## Zr<sub>2</sub>Ir<sub>2</sub>FeCo (#12)
MACE-MPA-0 (machine-learned potential) results
ZrIrCo–ZrIrFe mixing energy (Imma endmembers as reference): -4.620 meV per atom